Calculated properties

Within GGA-PBE, PbHfO3 (Pna21) is found to have a magnetic moment per atom of 0.00 μB per atom.
Ta2Mn2Fe (I4/mmm) was studied in r²SCAN, where its magnetic moment per atom equals 0.00 μB per atom.
the potassium sodium oxide K₅Na₇O₆ (P1) was studied in r²SCAN, where its magnetic moment per atom equals 0.00 μB per atom.
PaNi2BC2 (I4mm) was studied in r²SCAN, where its magnetic moment per atom equals 0.00 μB per atom.
MnFeSiO4 (Cmc21) was studied in r2SCAN+U (remark: the magnetic order is undecided), where its magnetic moment per atom equals 0.57 μB per atom.
the cerium chromium tantalum oxide CeCrTaO₆ (Cm) was studied in GGA-PBE, where its magnetic moment per atom equals 0.33 μB per atom.
Within HSE06, LaY3S6 (P21/m) is found to have a magnetic moment per atom of 0.00 μB per atom.
Cs3PtI (R3c) was studied in r2SCAN+rVV10, where its magnetic moment per atom equals 0.00 μB per atom.
Cd2Mn5Fe2S10 (P-1) was studied in r2SCAN+rVV10, where its magnetic moment per atom equals 0.00 μB per atom.
Within HSEsol, the palladium platinum sulfide PdPt₂S₃ (P4₂/mmc) is found to have a magnetic moment per atom of 0.00 μB per atom.
Within r²SCAN, the zinc beryllium selenide ZnBeSe₂ (I-42d) is found to have a magnetic moment per atom of 0.00 μB per atom.
Within r2SCAN+U, the lithium vanadium oxide LiV₂O₅ (Cmcm) is found to have a magnetic moment per atom of 0.00 μB per atom.
Sb₂O₃ (Pmn2₁) was studied in GGA-PBE, where its magnetic moment per atom equals 0.00 μB per atom.
the potassium nickel platinum oxide K₂Ni₂PtO₆ (R3) was studied in r²SCAN, where its magnetic moment per atom equals 0.00 μB per atom.
the iron chromium sulfide Fe₂Cr₃S₆ (R-3) was studied in GGA-PBE, where its magnetic moment per atom equals 0.18 μB per atom.
Within r²SCAN, MgZrN2 (R-3m) is found to have a magnetic moment per atom of 0.00 μB per atom.
the potassium lithium lead oxide KLiPbO₂ (Cm) was studied in HSE06+D3, where its magnetic moment per atom equals 0.00 μB per atom.
Within r²SCAN, the ytterbium ruthenium phosphide YbRu₂P₂ (I4/mmm) is found to have a magnetic moment per atom of 0.00 μB per atom.
Within HSE06, NaAcTeF2 (R-3m) is found to have a magnetic moment per atom of 0.00 μB per atom.
Cs2Ag3Se2Cl (R-3m) was studied in GGA-PBE, where its magnetic moment per atom equals 0.00 μB per atom.
Within r²SCAN, K3RuO4 (P-1) is found to have a magnetic moment per atom of 0.38 μB per atom.
Within r²SCAN, Rb₂Yb₂Pt₇ intermetallic (P-3m1) is found to have a magnetic moment per atom of 0.05 μB per atom.
Within r²SCAN, Li₂Mn₃B₂O₇ (Cc) is found to have a magnetic moment per atom of 0.00 μB per atom.
Within HSE06+D3, the yttrium zinc telluride Y₂ZnTe₄ (Fd-3m) is found to have a magnetic moment per atom of 0.00 μB per atom.